r2SCAN+SOC predicts that NbV2Mo [P4/mmm] has a density of states within about 0.2 eV of the Fermi energy of 1.300 states/eV per atom and an avg. Fermi velocity v_F of 3.987 10⁵ m/s.